- NdScGe (I4/mmm): SevenNet-0 (machine-learned potential) volume 25.0 Å³ per atom